Calculated properties

1. Ru (space group P63/mmc, hexagonal), periodically ordered alloy containing 1 Cu_Ru per 16 Ru lattice sites, Ru15Cu (P-6m2), uncharged cell, stretched in the [0001] direction with all other strains free to relax: r2SCAN (remark: run without spin, though a magnetic state lies lower at the highest stress) lateral strain ε_lat normal to the plane containing the load axis and [2-1-10] at 12.5% longitudinal tensile strain -2.4 %, lateral strain ε_lat normal to the plane containing the load axis and [2-1-10] at 15% longitudinal tensile strain -2.9 %, lateral strain ε_lat normal to the plane containing the load axis and [2-1-10] at 17.5% longitudinal tensile strain -3.3 %